DFT results

fluorinated monoclinic HfO2(-111), with 18.3 F per nm², ligand transfer F* + Htfac → tfac* + HF (tfac = trifluoroacetylacetonate), which hands tfac to a top Hf atom (originally bonded to 5 F and 3 O), 1.31 nm² cell | r²SCAN+rVV10 (remark: not checked against measurements; includes a rearrangement after desorption; the starting site has a lower form; the surface is metastable, as it has a lower form) | energy change on desorption of the gaseous product -0.74 eV
otherwise clean GaAs(001)-β2(2×4) surface, reaction Ga(C2H5)2* → GaC2H5* + H* + C2H4(g) (β-hydride elimination; the group's β H atom goes to a surface As atom that is two bonds from its site) at a threefold atom at the trench's edge and the dimer atom that it bears (Ga-H and As-Ga(C2H5)2), 2.55 nm² cell | RPBE//r²SCAN+rVV10 (remark: not checked against measurements) | ΔE_des of the gaseous product 0.06 eV